Computed values

Q: What does r²SCAN ΔSCF give for an In atom (with a share of the trapped electrons; neighbours O at 2.19, 2.20, 2.26, 2.28 and 2.44 Å; nearest metal Ga at 3.07 Å; 1.91 Å from the defect) at an O vacancy (charge 0; the missing O was bonded to 2 In and 2 Ga; nearest metals Ga at 1.7 Å, In at 1.9 Å, Ga at 2.6 Å, In at 2.7 Å and Ga at 3.6 Å) in amorphous mixed oxide of indium, gallium and zinc in the atomic proportions 2:3:1 (remark: not checked against measurements; a learned potential made the glass)?
A: The In 3d chemical shift in binding energy, referenced to the average of all In sites in the defect-free film is -0.24 eV.

Q: What does r²SCAN ΔSCF give for an In atom (neighbours O at 2.03, 2.08, 2.22 and 2.22 Å; H at 1.82 Å; nearest metal Ga at 2.92 Å; 1.82 Å from the defect) at an O vacancy holding one H (charge +1; as H on metal; the missing O was bonded to 3 In and 1 Ga; nearest metals In at 2.0 Å, In at 2.1 Å, Ga at 2.4 Å, In at 2.6 Å and In at 3.8 Å) in amorphous In-Ga oxide (In:Ga = 1:1) (remark: not checked against measurements; a learned potential made the glass; without the cell's charged background, about 0.2 eV higher per unit of positive charge)?
A: The In 3d chemical shift in binding energy, referenced to the average of all In sites in the defect-free film is 0.30 eV.

Q: What does LAK ΔSCF on r²SCAN geometries give for an In atom (with a share of the trapped electrons; neighbours O at 2.12, 2.13, 2.14 and 2.24 Å; nearest metal Zn at 2.66 Å; 3.12 Å from the defect) at interstitial H (charge -1; as a hydroxyl; nearest metals In at 2.5 Å, In at 2.7 Å, In at 2.8 Å, In at 2.8 Å and In at 3.1 Å) in indium zinc oxide (amorphous, 1 In per 1 Zn) (remark: not checked against measurements; a learned potential made the glass; it may ionize in a larger cell; metals trap two of the electrons, and in HSE06 such forms are almost never as stable as charge +1; without the cell's charged background, about 0.2 eV higher per unit of positive charge)?
A: The In 3d chemical shift in binding energy, referenced to the average of all In sites in the defect-free film is -0.82 eV.

Task: estimate the PBEsol ΔSCF on r²SCAN geometries result for Ir on Ga's site in CuAu-I ordered InGaAs2 (P-4m2) (In and Ga in alternate (001) planes (the real alloy is mostly random), charge +2, atom: In with 4 As at 2.61 to 2.70 Å, 4.2 Å from the defect) (remark: such values missed their lab check, which had only other elements; one k-point can split like atoms by about 0.3 eV).
Answer: In 3d core-level shift relative to the perfect crystal 0.28 eV